Calculated properties

Task: estimate the LDA result for the (100) face of ordered Sn0.5Ge0.5O2 [P-42_1m, tetragonal] (thickness t = 6.9 Å).
Answer: ionization energy 8.1 eV

Task: estimate the PBE result for Li substituting for Pd in PdNiSi2 [Pmc21] (25% Li).
Answer: average DOS within approximately ±0.4 eV of the Fermi level 0.283 states/eV per atom

Task: estimate the PBE+D3(BJ) result for the (100) face of BCu2GaS4 [I-4, tetragonal] (thickness t = 7.6 Å) (remark: doubtful: it includes the strain energy of another functional's geometry).
Answer: surface energy 1.4 J/m^2

Q: What does PBEsol give for silicon-site indium (next to 3 Ge, 5 Mo and 2 Si) in ordered MoGe0.5Si1.5 [Amm2, orthorhombic] (16.7% In-doped)?
A: The unit cell dimension a is 4.614 Å, the cell length b is 4.600 Å, the lattice parameter c is 8.155 Å, the average distance from the impurity site to the 10 nearest atoms is 2.739 Å and the change in cell volume per atom is 5.487 %.

Task: estimate the revPBE result for tin-site antimony (site 2 of 2) in ordered Sn0.2Ge0.2Si0.6 [R3m, rhombohedral] (1 out of 6) (remark: doubtful).
Answer: average DOS within approximately ±0.4 eV of the Fermi level 0.149 states/eV per atom

Task: estimate the PBE result for the (11-20) face of AgAsSr [P6_3/mmc, hexagonal] (thickness t = 8.9 Å) (remark: doubtful: it includes the strain energy of another functional's geometry).
Answer: surface energy 0.8 J/m^2

Task: estimate the PBEsol result for the (0001) face of Mo3RbTe3 [P6_3/m, hexagonal] (thickness t = 9.1 Å).
Answer: electron affinity 4.1 eV

Task: estimate the PBEsol result for the (100) surface of Ag2NiSn [Pmn21] (9.1 Å film).
Answer: workfunction 4.6 eV

Task: estimate the vdW-DF result for a thin (111)-oriented layer of Co (≈10 Å thick, Co → Fe substitution at the outermost Co sites).
Answer: workfunction 4.9 eV

Q: What does RPBE give for InO6Ti3 [R3, rhombohedral]?
A: The net spin moment is 0.3 Bohr magnetons per atom.

Task: estimate the PET-OMAD-S (machine-learned potential) result for the (001) surface of rock-salt InN [Fm-3m] (13.9 Å film).
Answer: surface energy 0.8 J/m^2

Q: What does PBEsol give for the (11-20) surface of ZnSiN2 [P3m1] (4.6 Å film)?
A: The ionization energy is 5.6 eV.